Relaxed structures from a DFT study of interstitial Si near the interface of Si4O5N2 on Si(001)

They can include metastable forms and reference structures, such as a clean host or a free molecule. Learned potentials proposed many of the starting structures, and made any amorphous part.

A periodic cell (H6N22O54Si155, charge +1, net moment 1 μB), relaxed in r2SCAN:
237
Lattice="11.5491 0 0 0 11.5491 0 -0.5436 -0.5228 28.8671" pbc="T T T"
O 10.946 7.454 0.207
O 0.432 11.387 0.31
O 3.338 11.38 0.327
Si 10.34 11.464 0.52
Si 2.202 3.632 0.627
O 5.202 6.09 0.609
Si 9.347 3.953 0.684
Si 4.615 7.598 0.659
Si 4.977 11.326 0.651
Si 5.248 3.368 0.896
Si 2.309 7.644 1.01
Si 9.496 7.537 1.052
Si 1.881 11.398 1.132
Si 9.578 1.84 1.82
O 5.583 8.132 1.854
Si 1.79 5.581 2.008
Si 9.562 9.654 1.999
Si 5.5 5.322 2.076
Si 5.505 1.514 2.16
Si 1.841 1.887 2.205
Si 9.38 5.617 2.307
Si 5.553 9.721 2.308
Si 1.84 9.465 2.381
Si 7.603 1.755 3.276
Si 11.369 1.886 3.41
Si 11.424 5.604 3.449
Si 7.625 9.7 3.416
Si 3.643 5.598 3.502
Si 7.39 5.668 3.471
Si 11.361 9.486 3.521
Si 3.69 1.765 3.623
Si 3.699 9.596 3.746
Si 7.502 3.678 4.741
Si 7.496 7.66 4.736
Si 11.374 -0.076 4.782
Si 7.585 -0.028 4.836
Si 11.366 7.531 4.824
Si 3.696 3.717 4.909
Si 11.384 3.726 4.856
Si 3.694 7.54 4.875
Si 3.634 -0.068 5.043
Si 9.412 7.543 6.139
Si 5.648 -0.114 6.213
Si 9.486 -0.102 6.189
Si 1.745 3.686 6.232
Si 5.639 3.675 6.208
Si 9.42 3.705 6.159
Si 1.737 7.544 6.192
Si 5.629 7.567 6.19
Si 1.667 -0.111 6.252
Si 5.64 5.624 7.539
Si 9.416 5.628 7.529
Si 1.7 9.475 7.533
Si 5.599 9.486 7.545
Si 9.441 9.479 7.504
Si 1.715 1.778 7.604
Si 5.613 1.765 7.582
Si 9.453 1.79 7.561
Si 1.736 5.626 7.568
Si 3.667 1.724 8.904
Si 7.527 1.731 8.919
Si 11.356 1.756 8.948
Si 3.688 5.609 8.897
Si 7.525 5.607 8.926
Si 11.345 5.61 8.913
Si 3.635 9.472 8.862
Si 7.526 9.466 8.889
Si 11.347 9.462 8.896
Si 3.665 3.644 10.228
Si 7.507 3.65 10.239
Si 3.643 7.562 10.234
Si -0.191 3.668 10.276
Si -0.192 7.556 10.258
Si 7.515 7.551 10.254
Si 3.639 11.348 10.267
Si -0.193 11.357 10.297
Si 7.507 11.355 10.293
Si 1.757 3.604 11.604
Si 5.579 3.631 11.578
Si 9.412 3.592 11.583
Si 1.73 7.502 11.632
Si 5.566 7.604 11.582
Si 9.439 7.553 11.607
Si 5.548 11.329 11.629
Si 9.432 -0.211 11.658
Si 1.742 11.321 11.666
Si 5.509 5.624 12.799
Si 9.444 5.55 12.81
Si 1.73 5.52 12.931
Si 1.723 1.696 13.022
Si 5.541 1.703 12.957
Si 9.41 1.704 13.016
Si 1.778 9.396 13.054
Si 9.417 9.433 13.05
Si 5.592 9.459 13.079
Si 7.472 5.681 14.005
Si -0.248 5.33 14.201
Si 7.44 1.655 14.329
Si 3.675 5.586 14.263
Si -0.216 1.626 14.386
Si 3.663 1.737 14.375
Si -0.183 9.315 14.364
Si 3.691 9.372 14.492
Si 7.521 9.538 14.491
Si 7.282 3.768 15.26
Si -0.178 7.243 15.48
Si 7.463 7.444 15.55
Si 3.579 3.708 15.693
Si -0.222 11.221 15.743
Si 3.735 -0.174 15.754
Si 11.234 3.5 15.801
Si 3.711 7.376 15.828
Si 7.56 -0.08 16.002
Si 9.006 3.712 16.734
Si 9.41 6.899 16.684
Si 5.569 4.345 16.767
Si 1.661 6.711 16.82
Si 1.731 0.15 16.896
H 1.699 1.645 16.922
Si 5.735 6.687 16.935
Si 1.67 4.233 17.01
Si 5.536 -0.121 17.3
Si 9.609 -0.114 17.362
N 9.224 5.273 17.408
O 8.214 2.636 17.778
O 1.371 7.619 18.157
O 5.305 10.03 18.198
O 5.955 3.851 18.326
N 9.635 7.505 18.295
O 9.358 10.15 18.34
O 10.173 1.053 18.423
N 5.586 1.234 18.472
O 1.967 3.594 18.522
O 6.223 6.806 18.51
Si 6.821 2.513 18.617
Si 9.624 5.909 18.924
Si 1.805 -0.158 19.191
Si 9.21 8.814 19.23
O 11.066 5.388 19.464
O 3.397 8.549 19.534
Si 4.386 9.835 19.542
N 3.481 -0.225 19.65
Si 1.798 8.226 19.564
N 1.094 9.844 19.734
Si 4.477 1.184 19.823
Si 10.794 1.207 19.922
N 0.981 1.363 19.871
Si 7.068 6.95 19.888
N 7.666 8.591 19.917
Si 1.851 2.942 20
O 7.313 2.291 20.142
N 8.461 5.858 20.165
O 10.241 8.792 20.531
N 3.39 2.389 20.613
O 1.347 7.022 20.631
O 10.501 -0.2 20.669
O 7.502 -0.35 20.769
Si 0.413 5.645 20.797
O 5.356 9.652 20.823
Si -0.244 9.952 20.776
O 10.14 2.321 20.913
O 1.259 4.2 20.936
H 6.099 6.742 20.964
Si 6.972 9.683 21.021
Si 7.026 1.129 21.255
N 5.322 1.07 21.392
Si 9.043 5.602 21.773
Si 3.879 1.6 22.111
N 10.782 5.886 22.058
H 2.797 0.443 22.24
Si 9.312 2.558 22.316
O 8.77 4.079 22.292
O 0.436 10.072 22.266
O 8.005 1.587 22.468
O 7.368 9.229 22.535
Si 0.917 0.049 22.614
O 8.093 6.628 22.601
Si 7.268 7.816 23.326
O 5.671 7.476 23.394
O 10.286 2.234 23.595
O 3.912 2.086 23.65
Si 11.042 6.238 23.741
H 1.364 4.803 23.806
O 10.963 7.839 24.096
H 7.142 4.477 24.376
N 0.922 5.515 24.371
O 3.272 8.191 24.367
O 9.719 5.654 24.49
Si 4.75 7.59 24.721
Si 1.177 -0.245 24.88
N 7.896 7.835 24.923
O 2.749 0.061 24.96
Si 3.788 1.285 25.102
Si 10.445 1.845 25.177
N 7.185 5.045 25.209
N 0.934 9.668 25.235
Si 10.959 8.888 25.343
O 4.664 6.108 25.41
Si 8.457 6.181 25.36
O 9.858 10.075 25.352
O 5.184 0.621 25.507
O 0.188 0.879 25.469
Si 2.259 8.63 25.577
O 9.153 1.034 25.681
N 5.43 8.71 25.833
Si 1.397 5.687 26.03
Si 7.11 8.913 26.047
O 10.666 3.156 26.058
N 7.327 10.63 26.057
O 3.13 2.25 26.182
Si 5.816 5.248 26.213
O 1.792 7.236 26.219
Si 8.946 -0.463 26.264
O 2.583 4.716 26.54
O 10.863 8.093 26.741
O 3.028 9.466 26.705
Si 6.066 0.045 26.765
N 5.204 3.79 26.882
N 8.93 6.26 26.984
Si 3.5 3.517 27.136
N 0.06 5.439 27.08
Si 4.529 9.189 27.203
Si -0.398 3.829 27.447
O 6.351 6.157 27.447
O 6.635 1.377 27.496
Si 10.501 6.684 27.473
O 7.515 8.479 27.564
O 9.302 11.024 27.838
N 5.156 10.638 27.904
Si 6.179 2.864 28.027
Si 7.684 6.9 27.989
O 0.803 2.957 28.089
O 4.443 7.968 28.239
O 7.55 3.58 28.5
H 1.256 7.388 28.524
O 10.05 3.819 28.598
N 3.245 3.103 28.8

A periodic cell (H6N22O54Si155, charge +2), relaxed in r2SCAN:
237
Lattice="11.5491 0 0 0 11.5491 0 -0.5436 -0.5228 28.8671" pbc="T T T"
O 10.919 7.368 0.096
O 3.335 11.344 0.341
O 0.428 11.352 0.287
Si 9.316 3.856 0.539
Si 10.334 11.432 0.533
O 5.136 6.052 0.57
Si 2.191 3.578 0.666
Si 4.56 7.56 0.667
Si 4.972 11.301 0.694
Si 5.18 3.305 0.828
Si 9.496 7.481 1.008
Si 2.271 7.616 1.082
Si 1.869 11.372 1.141
Si 9.58 1.812 1.807
O 5.595 8.109 1.791
Si 5.48 5.262 2.021
Si 1.8 5.534 2.042
Si 9.573 9.602 1.981
Si 5.496 1.505 2.166
Si 1.846 1.848 2.243
Si 9.419 5.528 2.2
Si 5.561 9.679 2.311
Si 1.834 9.46 2.423
Si 7.606 1.742 3.27
Si 11.361 1.875 3.42
Si 7.415 5.615 3.388
Si 11.415 5.566 3.442
Si 7.637 9.661 3.409
Si 3.668 5.567 3.509
Si 11.35 9.469 3.541
Si 3.699 1.741 3.651
Si 3.715 9.573 3.762
Si 7.512 3.67 4.73
Si 7.514 7.608 4.702
Si 7.595 -0.05 4.824
Si 11.366 -0.084 4.795
Si 11.364 7.504 4.824
Si 3.708 3.701 4.927
Si 11.384 3.712 4.871
Si 3.709 7.515 4.883
Si 3.655 -0.091 5.064
Si 9.414 7.533 6.142
Si 5.671 -0.113 6.228
Si 9.483 -0.095 6.202
Si 1.752 3.691 6.243
Si 5.657 3.681 6.214
Si 9.419 3.709 6.169
Si 1.743 7.535 6.193
Si 5.654 7.554 6.184
Si 1.675 -0.108 6.258
Si 9.423 5.633 7.546
Si 1.711 9.477 7.535
Si 5.624 9.483 7.547
Si 9.446 9.482 7.509
Si 1.728 1.786 7.615
Si 5.634 1.776 7.594
Si 9.456 1.801 7.575
Si 1.748 5.632 7.585
Si 5.656 5.629 7.555
Si 3.685 1.755 8.918
Si 7.539 1.761 8.945
Si 3.703 5.631 8.915
Si 11.356 5.631 8.929
Si 3.653 9.493 8.864
Si 7.54 9.489 8.908
Si 11.358 9.483 8.901
Si 11.367 1.782 8.958
Si 7.537 5.629 8.952
Si 3.661 7.594 10.248
Si -0.177 -0.163 10.306
Si 3.659 -0.171 10.274
Si 7.522 -0.161 10.314
Si -0.177 3.694 10.294
Si 3.686 3.676 10.259
Si 7.52 3.68 10.275
Si -0.176 7.586 10.271
Si 7.531 7.582 10.277
Si 9.432 3.637 11.614
Si 1.77 3.652 11.63
Si 5.597 3.679 11.626
Si 1.747 7.553 11.646
Si 9.459 7.601 11.624
Si 5.582 7.654 11.604
Si 1.761 -0.176 11.677
Si 5.561 -0.167 11.651
Si 9.452 -0.16 11.675
Si 9.468 5.606 12.835
Si 5.535 5.689 12.842
Si 5.556 1.747 13.006
Si 9.436 1.752 13.049
Si 1.748 5.579 12.953
Si 1.74 1.747 13.051
Si 1.798 9.455 13.067
Si 5.611 9.517 13.099
Si 9.441 9.488 13.065
Si 7.509 5.763 14.044
Si -0.226 5.419 14.232
Si 3.687 5.658 14.294
Si -0.192 1.698 14.431
Si 7.47 1.707 14.37
Si 3.668 1.802 14.427
Si -0.16 9.406 14.382
Si 3.707 9.45 14.511
Si 7.547 9.611 14.505
Si 7.306 3.837 15.274
Si -0.145 7.346 15.503
Si 7.513 7.542 15.593
Si 3.6 3.794 15.738
Si -0.196 -0.254 15.793
Si 3.734 -0.113 15.803
Si -0.279 3.599 15.827
Si 3.725 7.462 15.847
Si 7.61 -0.035 16.047
Si 9.044 3.829 16.731
Si 5.607 4.428 16.794
Si 9.472 7.063 16.76
Si 5.754 6.781 16.935
Si 1.673 6.863 16.878
Si 1.74 0.165 16.997
H 1.724 1.664 17.045
Si 1.689 4.359 17.048
Si 5.573 -0.063 17.302
N 9.233 5.406 17.394
Si 9.666 -0.07 17.452
O 8.293 2.742 17.792
O 1.347 7.867 18.161
O 5.346 10.089 18.214
O 6.021 3.935 18.348
N 5.646 1.316 18.441
N 9.758 7.588 18.425
O 10.224 1.087 18.52
O 6.219 6.958 18.516
O 9.479 10.206 18.46
Si 6.887 2.586 18.606
O 1.965 3.715 18.554
Si 9.638 5.959 18.926
Si 1.833 -0.066 19.322
Si 9.366 8.904 19.402
O 11.045 5.336 19.452
Si 4.404 9.914 19.543
N 3.54 -0.129 19.629
Si 1.772 8.357 19.62
O 3.385 8.639 19.578
Si 4.531 1.291 19.788
N 1.032 1.468 19.939
Si 7.089 7.047 19.87
Si 10.854 1.313 20.004
Si 1.912 3.012 20.011
N 7.779 8.638 20.002
N 1.159 9.969 20.03
O 7.378 2.319 20.126
N 8.426 5.889 20.124
N 3.47 2.501 20.573
O 1.305 7.037 20.577
Si 0.404 5.638 20.75
O 7.54 -0.32 20.795
O 10.341 9.009 20.769
O 5.385 9.671 20.815
O 10.589 0 20.921
O 10.133 2.495 20.868
O 1.301 4.265 20.979
H 6.126 6.84 20.956
Si 6.993 9.728 21.038
Si -0.137 10.189 21.12
Si 7.031 1.167 21.231
N 5.35 1.125 21.357
Si 8.96 5.598 21.708
N 10.725 5.851 22.01
H 2.865 0.513 22.101
Si 3.862 1.591 22.063
Si 9.261 2.62 22.245
O 8.65 4.12 22.277
O 7.999 1.615 22.455
O 8.072 6.63 22.61
O 7.301 9.247 22.581
O 0.534 10.363 22.649
Si 7.21 7.809 23.297
O 5.59 7.457 23.392
Si 1.759 7.944 23.352
O 10.229 2.353 23.518
O 3.931 2.023 23.645
Si 10.861 6.271 23.646
H 1.441 5.294 23.705
O 10.623 7.882 23.871
Si 1.05 10.898 24.099
H 7.079 4.364 24.338
N 0.981 5.996 24.294
O 2.55 -0.133 24.399
O 9.702 5.586 24.525
O 3.157 8.042 24.495
O 0.081 0.466 24.698
Si 4.779 7.497 24.775
Si 3.603 1.04 24.924
Si 10.525 1.644 24.93
N 7.799 7.766 24.916
N 0.968 9.241 24.901
N 7.101 4.963 25.152
Si 10.832 8.737 25.24
Si 8.36 6.104 25.322
O 4.593 6.025 25.403
O 4.926 0.276 25.452
O 9.861 9.967 25.461
O 9.246 0.942 25.625
N 5.341 8.68 25.846
O -0.464 2.79 25.909
Si 2.194 8.529 25.871
Si 7.053 8.866 26.042
N 7.295 10.577 26.022
O 3.013 1.95 26.123
Si 1.379 5.626 26.071
Si 5.745 5.123 26.189
O 2.462 4.465 26.299
Si 8.916 11.05 26.282
O 1.961 7.085 26.504
O 10.952 7.813 26.537
Si 5.966 -0.039 26.68
N 5.088 3.667 26.783
O 2.969 9.558 26.752
N 8.846 6.189 26.936
Si 3.391 3.286 27.006
N -0.008 5.246 26.962
O 6.542 1.341 27.288
Si -0.388 3.585 27.315
Si 4.493 9.18 27.261
O 6.289 6.056 27.403
Si 10.436 6.497 27.393
O 7.428 8.397 27.549
N 5.159 10.592 27.931
O 9.244 11.004 27.855
Si 6.079 2.769 27.952
Si 7.613 6.815 27.978
O 0.72 2.846 28.197
O 9.845 3.573 28.204
O 4.322 7.907 28.198
O 7.413 3.501 28.491
H 1.16 7.361 28.621
N 3.177 3.018 28.711

A periodic cell (H6N22O54Si155, charge +2), relaxed in r2SCAN:
237
Lattice="11.5491 0 0 0 11.5491 0 -0.5436 -0.5228 28.8671" pbc="T T T"
O 10.974 7.429 0.206
O 0.448 11.396 0.339
O 3.359 11.388 0.358
Si 10.354 11.477 0.525
Si 2.229 3.628 0.633
O 5.215 6.093 0.618
Si 5.003 11.337 0.647
Si 9.366 3.951 0.655
Si 4.636 7.605 0.658
Si 5.26 3.366 0.881
Si 9.523 7.533 1.039
Si 2.328 7.646 1.013
Si 1.899 11.404 1.145
Si 9.591 1.85 1.832
O 5.604 8.141 1.855
Si 1.813 5.586 2.025
Si 9.578 9.653 2
Si 5.517 5.32 2.074
Si 5.524 1.525 2.173
Si 1.858 1.896 2.231
Si 9.409 5.615 2.296
Si 5.571 9.725 2.316
Si 1.853 9.461 2.395
Si 7.62 1.76 3.285
Si 11.381 1.894 3.42
Si 7.644 9.701 3.42
Si 3.665 5.593 3.508
Si 11.442 5.603 3.451
Si 7.417 5.661 3.462
Si 11.371 9.495 3.526
Si 3.711 1.763 3.633
Si 3.714 9.595 3.754
Si 7.511 7.659 4.734
Si 11.381 -0.07 4.796
Si 7.599 -0.025 4.843
Si 7.513 3.684 4.75
Si 11.376 7.537 4.831
Si 3.706 3.72 4.923
Si 11.392 3.735 4.87
Si 3.709 7.538 4.886
Si 3.648 -0.071 5.057
Si 9.42 7.545 6.143
Si 9.492 -0.099 6.2
Si 1.755 3.688 6.239
Si 5.651 3.676 6.215
Si 9.428 3.708 6.168
Si 1.748 7.545 6.194
Si 5.646 7.565 6.191
Si 5.664 11.435 6.221
Si 1.677 -0.109 6.259
Si 5.638 5.627 7.546
Si 9.418 5.633 7.537
Si 1.707 9.477 7.539
Si 5.606 9.488 7.549
Si 9.442 9.483 7.511
Si 1.718 1.783 7.611
Si 5.616 1.77 7.59
Si 9.454 1.797 7.57
Si 1.736 5.631 7.573
Si 3.67 1.72 8.908
Si 7.53 1.729 8.927
Si 3.687 5.613 8.9
Si 7.526 5.609 8.933
Si 11.346 5.613 8.917
Si 3.643 9.47 8.865
Si 7.527 9.466 8.896
Si 11.349 9.462 8.896
Si 11.357 1.752 8.951
Si 3.651 3.648 10.223
Si 7.496 3.654 10.246
Si 3.633 7.564 10.237
Si 11.354 3.67 10.272
Si 7.504 7.554 10.259
Si 11.355 7.56 10.258
Si 3.632 11.349 10.27
Si -0.195 11.357 10.297
Si 7.498 11.36 10.3
Si 1.749 3.6 11.604
Si 5.562 3.626 11.579
Si 9.411 3.587 11.582
Si 1.723 7.509 11.638
Si 5.556 7.607 11.589
Si 9.435 7.559 11.605
Si 5.538 11.329 11.637
Si 1.735 11.316 11.67
Si 9.429 11.336 11.655
Si 5.469 5.622 12.792
Si 9.434 5.555 12.798
Si 1.716 5.522 12.921
Si 1.712 1.693 13.021
Si 5.508 1.707 12.965
Si 9.405 1.7 13.014
Si 1.761 9.399 13.067
Si 9.403 9.438 13.051
Si 5.569 9.464 13.086
Si 7.45 5.676 13.978
Si -0.255 5.33 14.195
Si 7.425 1.649 14.315
Si 3.646 5.586 14.276
Si -0.219 1.617 14.393
Si 3.632 1.732 14.404
Si -0.205 9.327 14.382
Si 3.67 9.385 14.51
Si 7.505 9.55 14.49
Si 7.264 3.767 15.228
Si -0.207 7.243 15.473
Si 7.411 7.441 15.511
Si 3.552 3.715 15.711
Si 3.689 -0.174 15.794
Si 11.236 3.504 15.787
Si 3.668 7.383 15.832
Si -0.23 11.231 15.772
Si 7.538 -0.061 15.995
Si 9.354 6.871 16.635
Si 9 3.695 16.702
Si 5.568 4.341 16.754
Si 5.697 6.686 16.923
Si 1.612 6.76 16.862
Si 1.699 0.112 16.99
H 1.663 1.61 16.982
Si 1.644 4.256 17.043
Si 5.516 -0.102 17.315
Si 9.586 -0.083 17.384
N 9.195 5.253 17.375
O 8.219 2.593 17.708
O 1.318 7.75 18.143
N 9.531 7.503 18.222
O 5.301 10.053 18.212
O 6.003 3.864 18.295
O 9.237 10.146 18.263
N 5.574 1.263 18.448
O 10.168 0.987 18.514
O 1.913 3.588 18.526
O 6.177 6.795 18.491
Si 6.838 2.502 18.589
Si 9.575 5.924 18.892
Si 9.104 8.817 19.152
Si 1.783 -0.133 19.325
O 11.027 5.427 19.429
O 3.383 8.583 19.509
Si 1.785 8.265 19.59
Si 4.369 9.876 19.557
N 3.484 -0.182 19.652
Si 4.47 1.246 19.828
N 0.973 1.369 19.932
Si 7.013 6.956 19.877
N 7.581 8.6 19.883
N 1.094 9.87 19.915
Si 10.803 1.16 20.024
Si 1.841 2.936 20.021
O 7.377 2.279 20.088
N 8.423 5.884 20.139
O 10.153 8.763 20.4
N 3.407 2.453 20.592
O 1.348 6.996 20.58
O 7.494 -0.344 20.749
O 10.512 -0.221 20.827
Si 0.388 5.643 20.764
O 5.323 9.678 20.848
O 10.123 2.337 20.908
O 1.219 4.208 20.923
Si -0.353 9.867 20.899
H 6.053 6.728 20.957
Si 6.942 9.703 21.013
Si 7.03 1.15 21.224
N 5.346 1.147 21.354
Si 9.021 5.625 21.74
N 10.765 5.907 22.033
Si 3.894 1.635 22.131
O 8.724 4.112 22.244
H 2.957 0.528 22.275
Si 9.278 2.593 22.287
O 7.988 1.609 22.45
O 7.371 9.244 22.521
O 8.103 6.656 22.593
Si 1.103 9.404 22.608
O 1.02 11.039 22.974
Si 7.281 7.838 23.32
O 5.692 7.478 23.406
O 10.238 2.347 23.568
O 4.045 2.183 23.67
Si 11.036 6.231 23.716
H 1.424 4.888 23.754
O 10.938 7.851 24.083
N 0.928 5.539 24.349
H 7.147 4.482 24.38
O 3.31 8.172 24.404
O 9.732 5.654 24.493
Si 1.232 -0.295 24.571
Si 4.788 7.586 24.739
O 2.766 0.086 24.796
N 7.913 7.845 24.922
Si 3.809 1.289 25.04
O 0.238 0.829 25.118
Si 10.507 1.824 25.07
N 0.971 9.625 25.141
N 7.201 5.045 25.218
O 4.686 6.11 25.436
Si 8.467 6.189 25.35
Si 10.98 8.876 25.366
O 9.884 10.052 25.401
O 5.176 0.583 25.507
Si 2.288 8.61 25.596
O 9.238 1.028 25.67
N 5.456 8.718 25.849
O 10.81 3.074 26.025
Si 1.412 5.673 26.01
Si 7.138 8.926 26.05
N 7.358 10.643 26.066
O 3.156 2.189 26.196
Si 5.835 5.244 26.223
O 1.829 7.214 26.247
Si 8.979 -0.446 26.268
O 2.584 4.674 26.505
Si 6.079 0.05 26.749
O 3.032 9.481 26.715
O 10.925 8.066 26.752
N 5.213 3.787 26.884
N 8.95 6.267 26.977
Si 3.508 3.482 27.105
N 0.078 5.409 27.065
Si 4.541 9.203 27.203
Si -0.364 3.788 27.412
O 6.655 1.38 27.485
O 6.372 6.15 27.466
Si 10.526 6.655 27.467
O 7.541 8.485 27.57
O 9.318 -0.496 27.853
N 5.176 10.645 27.913
Si 6.187 2.859 28.012
Si 7.706 6.905 27.98
O 0.813 2.938 28.126
O 4.452 7.985 28.248
O 7.539 3.587 28.523
O 10.04 3.778 28.528
H 1.268 7.393 28.531
N 3.259 3.102 28.796

A periodic cell (H6N22O54Si155, charge +2), relaxed in r2SCAN:
237
Lattice="11.5491 0 0 0 11.5491 0 -0.5436 -0.5228 28.8671" pbc="T T T"
O 11.001 7.414 0.17
O 0.44 11.377 0.345
O 3.361 11.362 0.339
Si 10.348 11.458 0.514
Si 9.37 3.91 0.626
O 5.215 6.067 0.612
Si 5.004 11.309 0.63
Si 2.227 3.611 0.651
Si 4.641 7.58 0.655
Si 5.253 3.332 0.884
Si 9.555 7.514 1.016
Si 2.336 7.628 1.013
Si 1.901 11.388 1.128
Si 9.597 1.828 1.829
O 5.621 8.123 1.84
Si 1.826 5.572 2.033
Si 9.588 9.632 1.988
Si 5.528 5.294 2.066
Si 5.526 1.493 2.171
Si 1.865 1.872 2.236
Si 9.436 5.59 2.262
Si 5.581 9.707 2.302
Si 1.861 9.45 2.386
Si 7.624 1.747 3.28
Si 11.385 1.879 3.419
Si 7.44 5.646 3.437
Si 7.654 9.686 3.412
Si 3.682 5.581 3.509
Si 11.451 5.592 3.45
Si 11.379 9.487 3.521
Si 3.717 1.745 3.636
Si 3.724 9.585 3.745
Si 7.522 3.678 4.742
Si 7.521 7.644 4.723
Si 11.386 -0.08 4.799
Si 7.607 -0.038 4.837
Si 11.381 7.531 4.828
Si 3.714 3.708 4.923
Si 11.399 3.725 4.869
Si 3.718 7.531 4.883
Si 3.656 -0.087 5.06
Si 9.426 7.545 6.142
Si 9.495 -0.099 6.202
Si 1.761 3.687 6.24
Si 5.661 3.678 6.212
Si 9.433 3.707 6.167
Si 1.755 7.545 6.192
Si 5.657 7.563 6.188
Si 5.673 11.433 6.223
Si 1.683 -0.11 6.263
Si 5.643 5.629 7.547
Si 9.421 5.635 7.537
Si 1.711 9.477 7.543
Si 9.445 9.484 7.514
Si 1.724 1.785 7.614
Si 5.624 1.774 7.59
Si 9.457 1.799 7.572
Si 1.741 5.632 7.574
Si 5.614 9.487 7.55
Si 3.677 1.736 8.912
Si 7.534 1.744 8.934
Si 3.693 5.623 8.903
Si 7.53 5.619 8.937
Si 11.349 5.623 8.919
Si 3.649 9.482 8.869
Si 7.532 9.477 8.903
Si 11.352 9.473 8.9
Si 11.361 1.764 8.954
Si 3.656 3.664 10.234
Si 3.637 7.577 10.242
Si -0.194 -0.177 10.302
Si 3.637 -0.183 10.274
Si 7.501 -0.174 10.307
Si -0.194 3.683 10.279
Si 7.497 3.669 10.257
Si -0.194 7.572 10.262
Si 7.506 7.566 10.266
Si 5.54 -0.194 11.647
Si 1.75 3.626 11.613
Si 9.412 3.611 11.594
Si 5.565 3.653 11.598
Si 1.723 7.531 11.641
Si 5.558 7.629 11.598
Si 9.436 7.579 11.613
Si 1.738 -0.206 11.674
Si 9.431 -0.189 11.664
Si 9.436 5.58 12.814
Si 5.474 5.653 12.815
Si 1.713 5.55 12.932
Si 1.708 1.72 13.03
Si 5.509 1.732 12.983
Si 9.402 1.725 13.027
Si 1.764 9.425 13.067
Si 5.568 9.49 13.094
Si 9.403 9.462 13.056
Si 7.457 5.713 14.003
Si -0.255 5.37 14.218
Si 7.426 1.681 14.338
Si 3.64 5.628 14.291
Si -0.222 1.655 14.409
Si 3.626 1.764 14.416
Si -0.2 9.361 14.381
Si 3.666 9.416 14.518
Si 7.504 9.582 14.498
Si 7.258 3.803 15.251
Si -0.197 7.291 15.49
Si 7.425 7.484 15.535
Si 3.541 3.754 15.716
Si 3.675 -0.143 15.805
Si 11.226 3.544 15.808
Si -0.236 11.26 15.773
Si 3.66 7.425 15.856
Si 7.531 -0.038 16.016
Si 8.99 3.756 16.729
Si 9.375 6.954 16.674
Si 5.551 4.382 16.765
Si 5.697 6.728 16.929
Si 1.604 6.813 16.904
Si 1.683 0.134 17.009
H 1.657 1.631 17.005
Si 1.64 4.304 17.054
Si 5.499 -0.08 17.326
Si 9.587 -0.054 17.39
N 9.207 5.324 17.382
O 8.201 2.67 17.75
O 1.285 7.779 18.2
O 5.27 10.078 18.224
O 5.962 3.9 18.312
N 9.593 7.566 18.276
O 9.286 10.201 18.326
O 10.172 1.077 18.461
N 5.555 1.291 18.455
O 1.929 3.632 18.532
O 6.184 6.844 18.494
Si 6.808 2.545 18.605
Si 9.605 5.969 18.903
Si 9.159 8.872 19.228
Si 1.754 -0.1 19.347
O 11.057 5.458 19.425
O 3.329 8.629 19.546
Si 1.728 8.324 19.648
Si 4.339 9.901 19.572
N 3.459 -0.153 19.659
Si 4.452 1.265 19.832
N 0.956 1.43 19.933
Si 7.031 6.988 19.874
N 7.612 8.626 19.908
Si 10.777 1.272 19.977
Si 1.846 2.98 20.024
N 1.056 9.93 19.991
O 7.318 2.304 20.112
N 8.432 5.905 20.124
O 10.168 8.883 20.52
N 3.397 2.473 20.605
O 1.302 7.067 20.66
O 7.466 -0.329 20.755
O 10.461 -0.087 20.789
Si 0.387 5.67 20.78
O 5.311 9.676 20.844
O 10.081 2.443 20.86
O 1.245 4.254 20.932
H 6.072 6.751 20.953
Si 6.927 9.715 21.024
Si -0.365 10.044 20.957
Si 6.988 1.156 21.235
N 5.303 1.126 21.374
Si 9.001 5.623 21.726
N 10.74 5.851 22.028
Si 3.84 1.62 22.129
O 8.626 4.131 22.23
H 2.841 0.541 22.259
Si 9.229 2.632 22.253
O 7.968 1.614 22.441
O 7.331 9.257 22.541
O 0.005 9.912 22.538
O 8.122 6.682 22.575
Si 1.534 9.77 23.091
Si 7.28 7.835 23.311
O 5.701 7.425 23.395
O 10.189 2.41 23.531
O 3.997 2.123 23.68
H 1.367 4.746 23.742
Si 11.015 6.136 23.71
O 10.94 7.733 24.087
N 0.922 5.45 24.318
H 7.159 4.428 24.397
O 3.312 8.066 24.378
O 9.703 5.564 24.476
O 0.2 0.71 24.748
Si 4.809 7.522 24.73
O 2.657 0.05 24.8
N 7.91 7.815 24.913
Si 3.776 1.204 25.03
Si 10.531 1.759 24.966
N 1.037 9.543 24.955
N 7.2 5.007 25.225
Si 8.463 6.153 25.336
Si 10.994 8.812 25.29
O 9.921 9.999 25.41
O 5.154 0.486 25.457
O 4.694 6.064 25.451
O 9.273 0.982 25.628
Si 2.303 8.488 25.579
Si 1.248 -0.184 25.679
N 5.449 8.685 25.827
O 10.946 2.943 25.979
Si 1.403 5.574 25.976
Si 7.137 8.895 26.038
N 7.372 10.608 26.042
O 3.183 2.089 26.236
Si 5.843 5.199 26.238
O 1.856 7.106 26.236
Si 8.999 11.066 26.245
O 2.57 4.569 26.46
Si 6.074 0.004 26.711
O 11.005 8.036 26.71
O 3.01 9.402 26.686
N 5.206 3.746 26.885
N 0.064 5.342 27.027
N 8.969 6.274 26.951
Si 3.508 3.417 27.108
Si 4.535 9.161 27.186
O 6.633 1.343 27.44
Si -0.361 3.711 27.369
Si 10.556 6.632 27.431
O 6.393 6.107 27.474
O 7.522 8.461 27.564
O 9.315 11.037 27.838
N 5.16 10.61 27.882
Si 6.171 2.808 28.01
Si 7.723 6.884 27.97
O 0.8 2.908 28.159
O 4.446 7.944 28.229
O 9.982 3.689 28.414
O 7.507 3.542 28.544
H 1.286 7.356 28.523
N 3.252 3.076 28.803
